First-principles data

* As on the Si site at the (131) twin boundary in C54 TiSi$_{2}$, one solute atom per 0.73 nm², with a the shortest axis and c the longest: DFT (r2SCAN) (remark: not checked against measurements) E$_{seg}$ at the most stable segregation site, relative to a substitutional site in bulk TiSi$_{2}$ (negative if bound) -0.02 eV
* Co (P6$_{3}$/mmc), interstitial O (O$_{\mathrm{i}}$) diffusion, ferromagnetic, in the fastest direction, nearly isotropic, under 1 bar each of H2O and H2, as if the solution stayed dilute and no compound formed: r2SCAN + harmonic transition-state theory on rescaled RPBE geometries and vibrations (remark: the same calculation in RPBE missed its lab check on diffusivities; this functional tends to overestimate metals' moments) common logarithm of the permeability coefficient in atoms per metre per second at 100 °C -18.6, common logarithm of the permeability coefficient in atoms per metre per second at 400 °C -1.1, common logarithm of the permeability coefficient in atoms per metre per second at 800 °C 7.1